{"formula": "wurtzite GaN", "sg": "P63mc", "case": "Mg on Ga's site next to S on N's site, charge 0, atom: Mg with 3 N at 1.99 Å and 1 S at 2.36 Å, part of the defect", "xc": "HSE06 ΔSCF on r²SCAN geometries", "remark": "such values missed their lab check, which had only other elements; the frozen core may make Mg's shifts 10 to 20% too large", "ΔEB(Mg 2p) relative to Mg_Ga (q = -1) [eV]": 0.67}
{"formula": "beta-trisilicon tetranitride", "case": "defect pair of a titanium-for-silicon substitution and a magnesium-for-silicon substitution (Ti_Si–Mg_Si), charge -2, atom: Mg with 4 N at 1.94 to 1.95 Å, part of the defect", "xc": "HSE06 ΔSCF on r²SCAN geometries", "remark": "such values missed their lab check, which had only other elements; the frozen core may make Mg's shifts 10 to 20% too large", "ΔEB(Mg 2p) relative to Mg_Si (q = -2) [eV]": 0.16}